Experimentally, unstrained InTi2C (P63/mmc) has a resistivity of 20 μΩ cm (300 K). InTi<sub>2</sub>C MAX phase (+3.6% biaxial strain in (10-10), no Poisson relaxation) was studied in r2SCAN, where its resistivity at 300 K equals 15.3 μΩ cm.

Within HISS, GaScO<sub>3</sub> in R-3c, no. 167 is found to have a computed band gap of 6.65 eV.

ZrMgN<sub>2</sub> in R-3m, no. 166 (-3% biaxial strain in (0001), no Poisson relaxation) was studied in PBEsol, where its energy relative to the unstrained cell equals 37.14 meV/atom and its mean in-plane stress, positive in tension equals -18.40 GPa.

SnGe<sub>5</sub> in P3m1, no. 156 (under an applied pressure of 1.5 GPa) was studied in r2SCAN, where its volume equals 24.3 Å³ per atom.